Calculations on a surface O atom (bonded to 2 H and Zn; donating 2 H bonds to F; 0.6 Å above the adsorbate-free surface's top heavy atom) beside reacted NF3 (split into NO (with O from the slab, on O) and 3 × F (on Zn)) on (0001) face of wurtzite-structure ZnO after hydroxylation, carrying 5.6 OH bridges per nm² (areal coverage of 0.92 per square nanometer) with r²SCAN on r²SCAN+rVV10 geometries (remark: the slab has an unscreened polarization field; other products may be lower) yield a Bader charge of O (ground state) of -1.33 e and a Bader charge of O (with the core hole, counting its charge) of -0.86 e. With DFT (r2SCAN), we obtain for an O atom (bonded to 2 Ga and 1 Zn; 3.50 Å from the defect) at interstitial H (charge -1; as H on metal; nearest metals Ga at 1.6 Å, Zn at 2.4 Å, Ga at 2.8 Å, Zn at 2.9 Å and Ga at 3.0 Å) in non-crystalline In–Ga–Zn oxide with [In]:[Ga]:[Zn] = 1:4:1 (remark: such values missed their lab check; a learned potential made the glass; usually not the lowest form at this charge) a quadrupole coupling C_Q of ¹⁷O of 5.57 MHz and a field-gradient asymmetry η of 0.33. Calculations on the reaction CH2NCH* → CHNCH* + H* on Pt(111) with harmonic transition-state theory on rev-vdW-DF2 (remark: this method missed its lab check on barriers) yield a log10 of the forward rate constant in s⁻¹ (200 °C) of 6.0, a log10 of the forward rate constant in s⁻¹ (300 °C) of 7.3, a log10 of the forward rate constant in s⁻¹ (400 °C) of 8.2 and a log10 of the backward rate constant in s⁻¹ (300 °C, per site at unit coverages) of 7.0. Calculations on an O atom (neighbours Ga at 1.87 Å (which has 4 O), Zn at 1.99 Å (4 O), Zn at 2.01 Å (3 O), Zn at 2.05 Å (5 O); 3.15 Å from the defect) at an O vacancy holding one H (charge +1; as H on metal; the missing O was bonded to 2 Ga and 1 Zn; nearest metals Ga at 1.7 Å, Zn at 2.0 Å, Ga at 2.9 Å, Zn at 3.1 Å and Ga at 3.4 Å) in amorphous Ga-Zn-O with Ga:Zn = 1:5 with r²SCAN ΔSCF (remark: not checked against measurements; a learned potential made the glass; without the cell's charged background, about 0.2 eV higher per unit of positive charge) yield a core-level O 1s binding-energy shift (relative to its element's mean in the defect-free film) of 0.39 eV. Calculations on the H<sub>i</sub>–V<sub>Te</sub> pair in cadmium(II) telluride (CdTe) (charge +1, atom: Te with 4 Cd at 2.76 to 2.87 Å, 4.7 Å from the defect) with HSE06 ΔSCF on r²SCAN geometries (remark: such values missed their lab check, which had only other elements) yield a core-level Te 3d binding-energy shift (relative to the perfect crystal) of 0.38 eV. Calculations on the product complex of the gas-phase protolysis Pt(CH2CHCH2)2 + HI → Pt(CH2CHCH2)I + CH3CHCH2 (singlet) with ωB97X-D3(BJ) yield a H-C distance (bond that the reaction forms) of 1.10 Å and a H-C Mayer bond order (bond that the reaction forms) of 0.96. Calculations on the Zr-S pair (Zr on Cu's site and S on Cu's site) in cubic copper (Cu) [Fm-3m] (separated by 4.57 Å, their lattice sites by 4.37 Å, 2 host atoms adjacent to both, 108-site supercell) with RPBE on rescaled r²SCAN geometries (remark: the same calculation in r2SCAN missed its lab check on indium's pairs in Cu and Ag) yield a binding energy (positive if they attract) of 0.067 eV. Calculations on the O<sub>i</sub>–In<sub>Si</sub> pair in elemental silicon (Si) (spin magnetic moments of 0 and 1 μB in charge states +1 and 0, respectively) with HSE06 + one-dimensional multiphonon theory (remark: such values missed their lab check badly, and real capture can be far faster) yield a direct multiphonon capture cross-section at 300 K (hole capture at charge 0) of 9.3e-15 cm², a direct multiphonon capture cross-section at 150 K (hole capture at charge 0) of 7.8e-15 cm², a direct multiphonon capture cross-section at 450 K (hole capture at charge 0) of 8.4e-15 cm², a direct multiphonon capture coefficient at 300 K (hole capture at charge 0) of 1.4e-07 cm³/s and an activation energy of the capture cross-section near 300 K (hole capture at charge 0) of 0.00 eV.